* hexagonal TaReSi [P-62m]: DFT-r2SCAN Ta 5d PDOS per atom integrated over occupied states 4.1, band center ε_5d − EF of occupied Ta states -3.79 eV, Re 5d PDOS per atom integrated over occupied states 6.2, band center ε_5d − EF of occupied Re states -3.70 eV, Si 3p PDOS per atom integrated over occupied states 2.9, band center ε_3p − EF of occupied Si states -5.23 eV
* rhombohedral Mg4Pd2CuAu [R-3m]: DFT-r2SCAN Pd 4d PDOS per atom integrated over occupied states 9.7, band center ε_4d − EF of occupied Pd states -3.12 eV, Cu 3d PDOS per atom integrated over occupied states 9.9, band center ε_3d − EF of occupied Cu states -3.01 eV, Au 5d PDOS per atom integrated over occupied states 9.8, band center ε_5d − EF of occupied Au states -5.28 eV
* triclinic AlPNCl5 [P-1]: r2SCAN+rVV10 Al 3p PDOS per atom integrated over occupied states 0.9, aluminum 3p band centre (filled states only, valence band top at zero) -2.62 eV, P 3p PDOS per atom integrated over occupied states 1.5, phosphorus 3p band centre (filled states only, valence band top at zero) -5.57 eV, N 2p PDOS per atom integrated over occupied states 4.5, nitrogen 2p band centre (filled states only, valence band top at zero) -2.73 eV
* hexagonal Y3IrPd2In3 [P-62m]: DFT-r2SCAN In 5s PDOS per atom integrated over occupied states 1.1, band center ε_5s − EF of occupied In states -5.93 eV, In 5p PDOS per atom integrated over occupied states 2.2, band center ε_5p − EF of occupied In states -2.62 eV
* orthorhombic Hf3Zr [Imm2]: DFT-r2SCAN Hf 5d PDOS per atom integrated over occupied states 3.0, band center ε_5d − EF of occupied Hf states -1.73 eV, Zr 4d PDOS per atom integrated over occupied states 3.1, band center ε_4d − EF of occupied Zr states -1.71 eV
* hexagonal FeCo6Ga [P-6m2]: DFT-r2SCAN Fe 3d PDOS per atom integrated over occupied states 6.7, band center ε_3d − EF of occupied Fe states -2.87 eV, Co 3d PDOS per atom integrated over occupied states 7.8, band center ε_3d − EF of occupied Co states -2.72 eV, Ga 4s PDOS per atom integrated over occupied states 1.3, band center ε_4s − EF of occupied Ga states -8.05 eV
* Ba6CuN2 [C2/m]: r2SCAN+rVV10 Ba 5p PDOS per atom integrated over occupied states 6.0, band center ε_5p − EF of occupied Ba states -13.94 eV, Cu 3d PDOS per atom integrated over occupied states 9.9, band center ε_3d − EF of occupied Cu states -2.72 eV, N 2p PDOS per atom integrated over occupied states 4.7, band center ε_2p − EF of occupied N states -1.87 eV
* tetragonal MgHgSn2P4 [I-4]: r2SCAN+rVV10 Hg 5d PDOS per atom integrated over occupied states 9.9, mercury 5d band centre (filled states only, valence band top at zero) -6.81 eV, Sn 5s PDOS per atom integrated over occupied states 1.2, tin 5s band centre (filled states only, valence band top at zero) -8.27 eV, Sn 5p PDOS per atom integrated over occupied states 2.2, P 3p PDOS per atom integrated over occupied states 4.1
* CsZnAcF6 [Imma]: DFT-r2SCAN Ac 5f PDOS per atom integrated over occupied states 0.4, actinium 5f band centre (filled states only, valence band top at zero) -2.73 eV, F 2p PDOS per atom integrated over occupied states 5.7, fluorine 2p band centre (filled states only, valence band top at zero) -2.43 eV
* tetragonal Ca2Pt3AlGe4 [P-4m2]: DFT-r2SCAN Pt 5d PDOS per atom integrated over occupied states 9.1, band center ε_5d − EF of occupied Pt states -3.90 eV, Al 3p PDOS per atom integrated over occupied states 2.2, band center ε_3p − EF of occupied Al states -4.52 eV, Ge 4s PDOS per atom integrated over occupied states 1.5, band center ε_4s − EF of occupied Ge states -9.11 eV
* orthorhombic Ca2PaPuO8 [Cmmm]: DFT-r2SCAN Pa 6d PDOS per atom integrated over occupied states 1.6, protactinium 6d band centre (filled states only, valence band top at zero) -2.95 eV, Pa 5f PDOS per atom integrated over occupied states 1.6, protactinium 5f band centre (filled states only, valence band top at zero) -1.58 eV, Pu 6d PDOS per atom integrated over occupied states 1.6, plutonium 6d band centre (filled states only, valence band top at zero) -3.67 eV
* orthorhombic SrLaMn2O6 (half-doped lanthanum strontium manganite) [Imm2]: r2SCAN+U O 2p PDOS per atom integrated over occupied states 5.0, band center ε_2p − EF of occupied O states -3.49 eV
* LaCrO3 [Pm-3m]: r2SCAN+U O 2p PDOS per atom integrated over occupied states 4.9, oxygen 2p band centre (filled states only, valence band top at zero) -3.59 eV
* tetragonal PmOI [P4/nmm]: r2SCAN+rVV10 Pm 5d PDOS per atom integrated over occupied states 1.4, promethium 5d band centre (filled states only, valence band top at zero) -2.75 eV, O 2p PDOS per atom integrated over occupied states 4.8, oxygen 2p band centre (filled states only, valence band top at zero) -2.44 eV, I 5p PDOS per atom integrated over occupied states 5.4, iodine 5p band centre (filled states only, valence band top at zero) -1.29 eV
* triclinic C22H18Cl2N2Pd [P-1]: r2SCAN+rVV10 C 2p PDOS per atom integrated over occupied states 2.9, carbon 2p band centre (filled states only, valence band top at zero) -4.98 eV, Cl 3p PDOS per atom integrated over occupied states 5.5, chlorine 3p band centre (filled states only, valence band top at zero) -1.69 eV
* orthorhombic Pd2ZrGa [Pmmn]: DFT-r2SCAN Ga 4p PDOS per atom integrated over occupied states 2.4, band center ε_4p − EF of occupied Ga states -3.12 eV
* orthorhombic SrNiCu3 [Cmcm]: DFT-r2SCAN Ni 3d PDOS per atom integrated over occupied states 9.0, band center ε_3d − EF of occupied Ni states -1.56 eV, Cu 3d PDOS per atom integrated over occupied states 9.8, band center ε_3d − EF of occupied Cu states -2.99 eV
* rhombohedral ZnNi2WO6 [R3]: r2SCAN+U O 2p PDOS per atom integrated over occupied states 5.1, oxygen 2p band centre (filled states only, valence band top at zero) -3.31 eV
* monoclinic TiO (titanium(II) oxide) [Pm]: r2SCAN+U Ti 3d PDOS per atom integrated over occupied states 2.6, band center ε_3d − EF of occupied Ti states -3.24 eV, O 2p PDOS per atom integrated over occupied states 4.9, band center ε_2p − EF of occupied O states -7.13 eV
* tetragonal NaPbRhF6 [P42nm]: DFT-r2SCAN F 2p PDOS per atom integrated over occupied states 5.6, fluorine 2p band centre (filled states only, valence band top at zero) -4.30 eV
* orthorhombic TiWRe [Cmcm]: DFT-r2SCAN Ti 3d PDOS per atom integrated over occupied states 2.9, band center ε_3d − EF of occupied Ti states -1.98 eV, W 5d PDOS per atom integrated over occupied states 5.0, band center ε_5d − EF of occupied W states -2.79 eV, Re 5d PDOS per atom integrated over occupied states 6.1, band center ε_5d − EF of occupied Re states -2.44 eV
* tetragonal YNb2Ir2 [I4/mmm]: DFT-r2SCAN Y 4d PDOS per atom integrated over occupied states 1.9, band center ε_4d − EF of occupied Y states -2.31 eV, Nb 4d PDOS per atom integrated over occupied states 4.2, band center ε_4d − EF of occupied Nb states -2.97 eV, Ir 5d PDOS per atom integrated over occupied states 7.8, band center ε_5d − EF of occupied Ir states -3.82 eV
* cubic Fr2KGdI6 [Fm-3m]: r2SCAN+rVV10 K 3p PDOS per atom integrated over occupied states 6.0, potassium 3p band centre (filled states only, valence band top at zero) -12.55 eV, Gd 5d PDOS per atom integrated over occupied states 1.8, Gd 4f PDOS per atom integrated over occupied states 7.1, gadolinium 4f band centre (filled states only, valence band top at zero) -4.27 eV, I 5p PDOS per atom integrated over occupied states 5.5
* monoclinic LaCuAl [C2/m]: DFT-r2SCAN Al 3p PDOS per atom integrated over occupied states 2.3, band center ε_3p − EF of occupied Al states -2.12 eV